DFT results

[rev-vdW-DF2//r²SCAN+rVV10] Cu(111) with 1.1 Cl per nm² on its terrace, etch step *CuCl + *Cl → CuCl2(g) (the Cu is an adatom, and takes Cl from the terrace), 0.88 nm² cell (remark: not checked against measurements; a higher saddle may lie on the way; the saddle may be that of another motion): activation barrier = 0.19 eV, reverse barrier (from the adsorbed products) = 0.36 eV
[HSE06-D3(BJ)//r²SCAN+rVV10 with a CCSD(T) cluster correction] a-SiO2 (4.1 Si-CH3/nm²), etch step (*O)2Si(CH3)2 + HF(g) + HF(g) → (*O)SiF(CH3)2 + *OH + HF(g) (HF breaking the Si-O back bond, with a second HF as the proton's relay), at the Si that starts bonded to O at 1.64, O at 1.65, C at 1.84 and C at 1.85 Å, whose 1.65 Å bond breaks, 1.45 nm² cell (remark: r2SCAN+rVV10 missed its lab check on barriers; may include the release of crowding strain; one patch of a glass that a learned potential made; one site of one small amorphous model): activation barrier (from the adsorbed state) = 1.14 eV, transition-state energy (relative to the separated reactants) = 0.39 eV, reverse barrier (from the adsorbed products) = 1.13 eV, overall barrier (largest rise from any state to a later one, desorption included) = 1.20 eV
[HSE06-D3(BJ)//r²SCAN+rVV10] otherwise H-terminated AlN(0001), reaction H2(g) + C2H5* → H* + C2H6(g) (exchange with a surface group; the molecule's H atom bonds to the surface group's C atom, and the rest of the molecule stays on the surface) at a surface Al atom, H on three top atoms in four, a neighbouring Al bears H, 1.00 nm² cell (remark: not checked against measurements; the saddle covers only part of the step): activation barrier (from the adsorbed state) = 1.09 eV, transition-state energy (relative to the separated reactants) = 0.69 eV, reverse barrier (from an intermediate) = 1.24 eV
[rev-vdW-DF2//r²SCAN+rVV10] H/Ge(100)-(2×1) with H-Ge-Ge-H dimers, etch step (*Ge)2(*GeH)GeH + HCl(g) → (*Ge)2GeHCl + *GeH2 (HCl breaking the Ge-Ge dimer bond), 1.28 nm² cell (remark: r2SCAN+rVV10 missed its lab check on barriers; a lower path may exist): activation barrier (from the adsorbed state) = 1.23 eV, transition-state energy (relative to the separated reactants) = 1.08 eV, reverse barrier = 1.60 eV, overall barrier (largest rise from any state to a later one) = 1.23 eV
[HSE06-D3(BJ)//r²SCAN+rVV10] amorphous HfO2 with 6.7×10¹⁴ OH/cm², reaction OH* + triazole → C2H2N3* + H2O (triazole = 1,2,4-triazole), 1.19 nm² cell (remark: r2SCAN+rVV10 missed its lab check on barriers; a lower path may exist; one patch of a glass that a learned potential made): activation barrier (from the adsorbed state) = 0.71 eV, transition-state energy (relative to the separated reactants) = -0.80 eV
[optB88-vdW//r²SCAN+rVV10] amorphous Si3N4 with surface densities of 4.3 NH2 and 4.3 NH per nm², reaction butanal → C4H8O* (in which the surface's Si-N bond parts), 1.16 nm² cell (remark: r2SCAN+rVV10 missed its lab check on barriers; its edge-sharing tetrahedra may be unusually reactive; one patch of a glass that a learned potential made; the slab has a lower form): activation barrier (from the adsorbed state) = 0.89 eV, transition-state energy (relative to the separated reactants) = 0.09 eV
[r²SCAN+rVV10] mono-H-terminated Si(111), one H per top-layer Si, etch step H2O2(g) → H2O (near the surface, with no covalent bond to it) + O (on its neighbour Si and the site's own Si), with the surface's Si-Si (the named bond) parted (the first reaction of H2O2 near the Si-Si back bond of (*Si)3SiH), 1.15 nm² cell (remark: this method missed its lab check on barriers; a structure isn't fully relaxed; another bond may react more easily): activation barrier (from the adsorbed state) = 0.98 eV, transition-state energy (relative to the separated reactants) = 0.77 eV, reverse barrier = 5.34 eV, overall barrier (largest rise from any state to a later one) = 0.98 eV
[rev-vdW-DF2//r²SCAN+rVV10] bare Si0.5Ge0.5(001)-2×1 surface, epitaxially strained to silicon (−2.0%), reaction SiH3CH3(g) → SiH2CH3* + H* (dissociative adsorption; SiH2CH3 goes to the Si atom and H to the Ge atom) at the two atoms of one dimer (bare Si and bare Ge), 2.36 nm² cell (remark: r2SCAN+rVV10 missed its lab check on barriers; one random arrangement of the alloy): activation barrier (from the adsorbed state) = 0.61 eV, transition-state energy (relative to the separated reactants) = 0.19 eV, reverse barrier = 1.83 eV, overall barrier (largest rise from any state to a later one) = 0.61 eV
[RPBE//r²SCAN+rVV10] hydroxylated monoclinic ZrO2(-111), with 4.5 bridging OH per nm², reaction O-Zr(NEtMe)3* + H2O → O-Zr(NEtMe)2(OH)* + HNEtMe (co-reactant's ligand exchange; following O-H* + Zr(NEtMe)4 → O-Zr(NEtMe)3* + HNEtMe; the grafted Zr is bonded to two O of the surface), 1.33 nm² cell (remark: r2SCAN+rVV10 missed its lab check on barriers; the barrier may be largely the molecule's release from another site): activation barrier (from the adsorbed state) = 0.66 eV, transition-state energy (relative to the separated reactants) = 0.23 eV, reverse barrier (from the adsorbed products) = 0.69 eV
[r²SCAN+rVV10] pristine TiN(100), reaction BuCHCH2 → C6H11* + H* (by C-H scission, on the surface's metal atoms; BuCHCH2 = 1-hexene), 1.16 nm² cell (remark: this method missed its lab check on barriers; crowded by its periodic images): activation barrier (from the adsorbed state) = 1.33 eV
[optB88-vdW//r²SCAN+rVV10] clean W(110) surface, reaction HBpin → B(pin)* + H* (HBpin = pinacolborane), 1.13 nm² cell (remark: r2SCAN+rVV10 missed its lab check on barriers): activation barrier (from the adsorbed state) = 0.10 eV, transition-state energy (relative to the separated reactants) = -1.71 eV
[rev-vdW-DF2//r²SCAN+rVV10] Ru(0001) whose terrace holds 1.0 O atoms per nm², etch step *RuO2 + *O → RuO3(g) (the Ru is an adatom, and takes O from the terrace), 1.01 nm² cell (remark: not checked against measurements; a higher saddle may lie on the way; its electronic state is in doubt): activation barrier = 1.12 eV, reverse barrier (from the adsorbed products) = 0.02 eV, overall barrier (largest rise from any state to a later one, desorption included) = 5.48 eV